compound & space group & case & theory & remark & result \\
\hline
amorphous In-Zn oxide (In:Zn = 1:2) & - & Zn atom (bonded to 4 O; 3.68 Å from the defect) at an O vacancy holding two H (charge 0; as two H on metals; the missing O was bonded to 1 In and 3 Zn; nearest metals Zn at 1.8 Å, In at 1.8 Å, Zn at 2.2 Å, Zn at 2.7 Å and In at 3.2 Å) & r2SCAN & not checked against measurements; a learned potential made the glass; with the core hole its sign may differ & initial-state zinc 1s core-electron binding energy minus its mean value in the film without defects 0.14 eV; initial-state Zn 1s core-level binding energy shift relative to the same atom in the defect-free structure 0.15 eV \\
gaseous GeCl3(OAc) & - & name: (acetato)trichlorogermane & binary-encounter-Bethe (BEB) theory on Hartree-Fock orbitals with an ωB97M-V threshold & this method missed its lab check & peak value of the total electron ionisation cross-section Q$_{ion}$ 17.6 Å² \\
polar orthorhombic (Pca21) HfO$_{2}$ with La on 9.38% of the cation sites and V on 9.38% of the cation sites & - & fully relaxed, single Hf$_{26}$La$_{3}$V$_{3}$O$_{64}$ SQS & r²SCAN+rVV10 & the polar phase is strongly distorted & average Bader charge of La 2.15 e; average Bader charge of Hf 2.73 e; average Bader charge of V 2.34 e; average Bader charge of O -1.32 e \\
initially bare Ru(10-10), after adsorbing 13.1 I per nm² & - & 0.92 nm² cell & r²SCAN+rVV10 & a rebuilt layer, which a real surface needn't reach; its electronic state is in doubt; r2SCAN+rVV10's magnetism here may be an artefact & broken back-bond count per simulation cell 8 \\
orthorhombic Sb2Se3 & Pnma & interstitial Mo & HSE06 & a lower state may be missing; less sure for a partly filled d or f shell; this method missed its lab check & charge-state transition level (2−/3+) referenced to the VBM 1.06 eV; charge-state transition level (2−/3+) under the CBM 0.38 eV \\
the reaction 5 Ti(CH3)Cl3(g) + 54 SiH2I2(g) → Ti5Si3(s) + 36 SiHI3(g) + 15 SiH3Cl(g) + 11 H2(g) + 5 CH4(g) & - & - & r²SCAN+rVV10//rev-vdW-DF2 & this method missed its lab check, putting depositions too far uphill & ΔE$_{elec}$ of reaction -3.11 eV; ΔG at 200 °C with each gas at 1 bar -4.60 eV; ΔG at 300 °C with each gas at 1 bar -4.94 eV; ΔG at 400 °C with each gas at 1 bar -5.35 eV \\
amorphous In-Zn-O with In:Zn = 2:1 & - & O atom (neighbours In at 2.11 Å (which has 5 O), In at 2.16 Å (5 O), In at 2.19 Å (6 O), In at 2.31 Å (6 O); 2.42 Å from the defect) at an O vacancy (charge 0; the missing O was bonded to 4 In; nearest metals In at 2.0 Å, In at 2.0 Å, In at 2.5 Å, In at 2.6 Å and In at 3.3 Å), broadened by 1 eV, energy scale aligned to the experimental peak of ZnO & LAK with a full core hole on r²SCAN geometries & not checked against measurements; a learned potential made the glass; it may ionize in a larger cell; includes a lasting rearrangement of the glass & O K-edge XANES peak height (absolute cross section, peak 1 of 3) 0.88 Mb; X-ray absorption cross-section σ at the 2nd of 3 O K-edge peaks 0.65 Mb; maximum cross-section of the 3rd of 3 peaks in the O K-edge absorption spectrum 0.79 Mb \\
Ni(111) (clean surface) & - & surface Ni atom (bonded to H and 9 Ni; level with the adsorbate-free surface's top heavy atom; one of 2 alike) beside the adsorbed product of the step N2H4 → NHNH2* + H* (N2H4 dissociates at a bond to H), 1.20 nm⁻² coverage & PBEsol ΔSCF on r²SCAN+rVV10 geometries & the product may have lower forms; about the mean of a spin-split line & nickel 2p3/2 core-electron binding energy shift (ΔCEBE) from the same level in the substrate -0.20 eV \\
O$_{3}$(ads) → O$_{2}$(ads) + O(ads) on acetylacetonate-covered Ir(111) (1.9 ligands/nm²) & - & 1.61 nm² cell, acac: acetylacetonate & r²SCAN+rVV10//rev-vdW-DF2 & the same calculation in rev-vdW-DF2 missed its lab check on clean surfaces' barriers; an adsorbed state may be short-lived; no saddle was found on the path & E$_{max}$(proposed path) − E(separately adsorbed products) 2.46 eV \\
InGaZnO$_{4}$ (amorphous, low density, 5.53 g/cm³) & - & O atom (bonded to 1 In, 1 Ga and 2 Zn; 2.57 Å from the defect) at an O vacancy holding one H (charge -1; as H on metal; the missing O was bonded to 3 In and 1 Zn; nearest metals Zn at 2.1 Å, In at 2.3 Å, In at 2.5 Å, In at 2.5 Å and In at 2.8 Å) & HSE06 on r²SCAN geometries & such values missed their lab check; a learned potential made the glass; it may ionize in a larger cell; metals trap two of the electrons, and in HSE06 such forms are almost never as stable as charge +1 & ¹⁷O quadrupolar coupling constant C_Q -2.32 MHz \\
wurtzite AlN & P6$_{3}$mc & hafnium at the aluminum position next to titanium at the aluminum position, charge -1, spin 3/2, about C1 symmetry, nucleus: Al with 4 N at 1.80 to 1.91 Å, 3.2 Å from the atom with the most spin & PBEsol on HSE06 geometries & the ground state is unsure & ²⁷Al quadrupolar coupling constant 4.20 MHz; Voronoi atomic spin population ρ 0.017 electrons \\
amorphous Al2O3 between Mo(110) electrodes with 6.2 more O per nm² & - & Mo atom (bonded to 1 C at 2.18 Å, 1 O at 2.47 Å and 6 Mo at 2.54 to 3.19 Å; bonded to the added C; in the electrode's outer plane) at interstitial C (in the electrode's outer plane) in a stack & PBEsol ΔSCF on r²SCAN geometries & atoms' shifts narrowly missed their lab check; one small model of the interface; the stack has a lower, rebuilt form; includes a wider rearrangement of the stack & ΔE$_{B}$(Mo 3d) relative to the same atom in the defect-free system -0.08 eV; initial-state component of the Mo 3d CLS vs. the same atom in the defect-free cell -0.08 eV; final-state contribution to the Mo 3d core-level shift relative to the same atom without the defect 0.00 eV \\
GaF3(01-12) at its sixfold site & - & reaction GaBr3* → Ga vacancy + GaBr3(g) at a top Ga atom (originally bonded to 6 F), 2.01 nm² cell & RPBE//r²SCAN+rVV10 & not checked against measurements; a state may be metastable & desorption energy of the volatile etch product -0.25 eV \\
amorphous Ga-Zn oxide (Ga:Zn = 2:1) & - & O atom (of a hydroxyl; neighbours Ga at 1.84 Å (which has 4 O), Ga at 1.92 Å (5 O); H at 0.993 Å; 0.99 Å from the defect) at interstitial H (charge +1; as a hydroxyl; nearest metals Ga at 2.3 Å, Ga at 2.4 Å, Ga at 2.6 Å, Ga at 3.3 Å and Ga at 3.3 Å), 1 eV broadening, energy scale calibrated to ZnO's measured peak & r²SCAN with a full core hole & not checked against measurements; a learned potential made the glass & O K-edge XANES peak height (absolute cross section, peak 1 of 2) 0.94 Mb; X-ray absorption cross-section σ at the 2nd of 2 O K-edge peaks 1.47 Mb \\
orthorhombic NiSi & Pnma & defect pair formed by two off-centre O-on-Ni substitutionals, MnP type structure, 96-site supercell, 2.50 Å apart, on lattice sites 2.65 Å apart, sharing no host neighbours, each O beside 3 Si & r2SCAN & - & shortest of the 2 different O off-centering distances d$_{off}$ 1.14 angstrom; largest of the 2 distinct O off-site displacements 1.20 angstrom \\
adatom of H on free-standing monolayer WSe2 (2H) under 2% biaxial compression & - & - & HSE06 & the same atoms are lower as another defect; such sites, shapes and spins missed their lab check & M$_{tot}$ (spin only, q = +1) 0.0 μB; d$_{NN}$(H–Se), q = +1 1.72 angstrom; height of the H atom above the outermost atomic plane (q = +1) 0.12 angstrom; atomic charge of H by Bader partitioning, total charge +1 -0.06 e; M$_{tot}$ (spin only, q = 0) 1 μB; d$_{NN}$(H–Se), q = 0 1.57 angstrom \\